DFT results

- pyrochlore yttrium dititanate, (110) surface plane, terminated by half a layer of YTi over 2 O: r²SCAN position of filled surface states above the valence band edge 0.21 eV, azimuthally averaged tensile surface stress 1.6 N/m
- niobium rhodium germanide (NbRhGe) [F-43m], H interstitial defect: r2SCAN with HSE06 band edges E(0/+1) - E_VBM 1.34 eV, E_CBM - E(0/+1) 0.00 eV